First-principles data

r²SCAN+rVV10 gives P42/nmc HfO2(100), distorted by relaxation, on Fm-3m Au(110) (remark: this method missed its lab check) an optical dielectric constant of the film along the surface normal of 4.89.
r²SCAN+rVV10 predicts that the HfGe2(021)/Cu3Sn(001) interface has an ideal work of separation (W_sep) of 1.52 J/m^2, a shortest nearest-neighbour distance across the interface of 2.44 Å and a ΔΦ (HfGe2 relative to Cu3Sn) of 0.13 eV.
r²SCAN gives CoSi on Si(110), with segregated Pt an interfacial energy of 0.89 J/m^2.
r²SCAN gives YIn3 on a CdZnTe2(001) substrate an interfacial energy of -0.60 J/m^2.
r²SCAN predicts that Cu_i at the SiO2/Si(001) interface (abrupt interface model) (sheet concentration of 1.69×10¹⁴ atoms/cm²) (remark: a nearly equal site gives another shift; an idealized interface; this method failed its lab check) has a segregation energy relative to bulk silicon of 0.10 eV.
r²SCAN with HSE06 band edges gives TiSi on a Si(110) substrate, with segregated Be (remark: this method failed its lab check) an n-type barrier height of 0.47 eV and a p-type barrier height of 0.65 eV.
r²SCAN with HSE06 band edges predicts that NbPt in contact with ZrO2 (remark: a learned potential made the glass; doubtful) has a p-type barrier height of 3.765 eV.
r²SCAN gives the Y0.7Ga0.3O0.91N0.39/4H-SiC heterojunction (remark: a learned potential made the glass) a dielectric layer mass density of 5.043 g cm⁻³ and a high-frequency dielectric constant of the insulator of 4.396.